First-principles data

compound & functional & remark & result \\
\hline
vapor-phase V(CF$_{3}$)Cl$_{3}$ splitting into neutral VCl$_{3}$ and CF$_{3}$ fragments & r2SCAN-D4//ωB97X-D3(BJ) & not checked against measurements & ΔE$_{diss}$(0 K) 1.81 eV \\
the reaction N2H4* → 2 NH2* on Ru(0001) & harmonic transition-state theory on RPBE//rev-vdW-DF2 & - & log10 of the rate constant of the forward reaction in s⁻¹ at 200 °C 10.7; log10 of the rate constant of the forward reaction in s⁻¹ at 300 °C 11.1; log10 of the rate constant of the forward reaction in s⁻¹ at 400 °C 11.4; log₁₀(k_−1/s⁻¹), reverse step, per site with θ = 1 for each reacting adsorbate, T = 300 °C -3.5; log10 of the probability of reaction per surface impingement from the gas at 300 °C -0.2 \\